DFT results

Q: What does r2SCAN+rVV10 give for (Mg, Si)-codoped w-AlN with Mg on 16.7% and Si on 16.7% of cation sites ((0001) film at +1% biaxial strain, one quasi-random Al32Mg8Si8N48 cell)?
A: The average Born effective charge of Al perpendicular to the c axis is 2.56 e, the average cc component of the Born effective charge tensor of Al is 2.71 e, the average Born effective charge of Mg perpendicular to the c axis is 1.83 e, the average cc component of the Born effective charge tensor of Mg is 1.99 e, the average Born effective charge of Si perpendicular to the c axis is 3.10 e and the average cc component of the Born effective charge tensor of Si is 3.16 e.

Q: What does LC-ωPBE-D3(BJ)/SMD//B3LYP-D4 give for Ge–H bond cleavage by H2O in the Ge(GeH₃)₂(SiH₃)–H cluster model of SiGe in aqueous solution (3 further explicit waters, in pure water, direct path with no adduct) (remark: this method missed its lab check; the change with temperature is unreliable; ωB97M-V's barriers for Ge and SiGe are far above those from measured etch rates)?
A: The log10 of the Eyring rate constant per bond (s⁻¹) in pure water at 80 °C is -17.8 and the log10 of the Eyring rate constant per bond (s⁻¹) in pure water at 160 °C is -13.8.

Q: What does HSE06 on r2SCAN geometries give for an O atom (bonded to 1 In and 2 Ga; to 1 In, 2 Ga and 1 Zn without the defect; 3.18 Å from the defect) at an O vacancy (charge +2; the missing O was bonded to 2 In, 1 Ga and 1 Zn; nearest metals Ga at 2.1 Å, In at 2.4 Å, Zn at 2.6 Å, In at 2.8 Å and Zn at 3.2 Å) in amorphous InGaZnO4 (remark: such values missed their lab check; a learned potential made the glass; includes a lasting rearrangement of the glass)?
A: The NQCC C_Q for ¹⁷O is 4.12 MHz.

Q: What does LAK on r2SCAN geometries give for an In atom (bonded to 6 O; 2.82 Å from the defect) at interstitial H (charge +1; as a hydroxyl; nearest metals Zn at 2.3 Å, In at 2.6 Å, In at 2.8 Å, In at 2.9 Å and Zn at 3.2 Å) in amorphous In-Zn oxide (In:Zn = 1:2) (remark: such values missed their lab check, which had only other elements; a learned potential made the glass)?
A: The ¹¹⁵In NMR quadrupolar coupling parameter C_Q is 195 MHz.

Q: What does r2SCAN molecular dynamics give for one impact of a neutral 25 eV F atom on bare (110) face of Mo (incident along the normal, on a line that passes 0.87 Å from Mo at the top and 0.84 Å from Mo 2.1 Å below the top, slab at 0 K) (remark: not checked against measurements; one trajectory, not a mean)?
A: The number of target bonds broken and not re-formed is 0.00.

Task: estimate the rev-vdW-DF2 result for HCOO adsorbed on Ru(101̄5) (1.35 nm² cell).
Answer: average formation energy per adsorbate at a coverage of 8.9 nm⁻², relative to gas-phase H₂O, CH₄ and H₂ 0.95 eV

Task: estimate the r2SCAN + spin-orbit coupling result for TiOsGe (Ima2) (r2SCAN structure, axes c < a < b).
Answer: average Fermi velocity 2.54 ×10⁵ m/s

Q: What does a collision-limit estimate on ωB97M-V//PBE0-D3(BJ) give for the gas-phase reaction ZnMe2(PMe3) → ZnMe2 + PMe3 (remark: not checked against measurements; at the collision or kT/h limit)?
A: The log10 k∞ (s⁻¹), upper bound, 200 °C is 13.0.

Q: What does DFT-PBEsol give for 6.25 cat.% Al-doped tetragonal (P42/nmc) HfO₂ with charge-compensating vacancies on 1.56% of the oxygen sites and the dopants filling consecutive cation planes perpendicular to the c axis of the polar phase (stress-free, Hf30Al2O63 cell) (remark: the same calculation in r2SCAN+rVV10 missed its lab check; the tetragonal cell is distorted, and is tetragonal only on average)?
A: The energy relative to the polar o-phase (Pca2_1) is 18.8 meV per formula unit.

Task: estimate the RPBE//r2SCAN+rVV10 result for the reaction Ni* + Cl* + HNMe2(g) → Ni(NMe2)* + HCl(g) at a top Ni atom (originally bonded to 5 Cl) on (101̄4) surface of NiCl₂ (1.44 nm² cell) (remark: not checked against measurements).
Answer: ΔE_rxn for the ligand-uptake step 0.94 eV

Task: estimate the DFT-r2SCAN result for an O atom (of a hydroxyl; neighbours Zn at 2.05 Å (which has 4 O), In at 2.15 Å (4 O), Zn at 2.24 Å (5 O); H at 0.974 Å; 0.97 Å from the defect) at interstitial H (charge -1; as a hydroxyl; nearest metals Zn at 2.4 Å, Zn at 2.5 Å, In at 2.5 Å, Zn at 2.5 Å and In at 2.9 Å) in amorphous multicomponent oxide with In, Ga and Zn cations in a mole ratio of 5:1:6 (remark: such values missed their lab check; a learned potential made the glass; metals trap two of the electrons, and in HSE06 such forms are almost never as stable as charge +1; includes a lasting rearrangement of the glass; the sign means little, as η is near 1).
Answer: NQCC C_Q for ¹⁷O 6.01 MHz and EFG asymmetry parameter η 0.84

Q: What does r2SCAN+rVV10 give for a slab model of the orthorhombic Pca21 HfO₂ (011) surface (free-standing, 8 cation layers) (polar axis c, with 1 H2O taken up on each face per 37 Å² cell) (remark: the same calculation in HSE06 missed its lab check; sensitive to the arrangement of H; the k-mesh can miss a band edge)?
A: The E_vac − E_VBM(bulk) at the positive polar surface is 5.83 eV and the ionization energy from the bulk VBM at the negative polar surface is 8.22 eV.

Task: estimate the scalar-relativistic CCSD(T) result for an isolated pair of neutral Al and Ba atoms (lowest electronic state found, classical scattering by the repulsive part of the potential, by centre-of-mass energy) (remark: not checked against measurements; a point of its curve is missing; less sure, as one determinant describes the pair poorly).
Answer: transport cross section at 3000 eV 0.586 Å²

Q: What does a collision-limit estimate on ωB97M(2)//PBE0-D3(BJ) give for the gas-phase reaction In(SiCl3)Cl2 → InCl2 + SiCl3 (remark: not checked against measurements)?
A: The log10 k∞ (s⁻¹), upper bound, 200 °C is -8.8, the log10 k∞ (s⁻¹), upper bound, 300 °C is -4.0 and the log10 k∞ (s⁻¹), upper bound, 400 °C is -0.6.

Q: What does LC-ωPBE-D3(BJ)/SMD//B3LYP-D4 give for the aqueous cleavage of the Ge-Ge bond of Ge(OGeH3)3-GeH3 (a cluster model of germanium under its native oxide) by water (3 further explicit waters, in pure water, associative path) (remark: this method missed its lab check; in ωB97M-V/SMD it lies below a neighboring minimum, so is no barrier from that side)?
A: The Gibbs free energy of the first transition state (Ge-O bond formation and 2 H transfers) relative to the separated reactants at 25 °C is 88.1 kJ mol⁻¹.

Q: What does PBEsol at r2SCAN's lattice give for the hydrogen interstitial paired with the oxygen interstitial in diamond cubic elemental silicon (charge +1, Cs symmetry, local vibrational mode: the highest of 4, an asymmetric Si-H-Si stretch) (remark: rough, as the stretch pulls hard on its neighbours)?
A: The harmonic wavenumber for a supercell of 64 lattice sites with single-k-point sampling is 1785 cm⁻¹.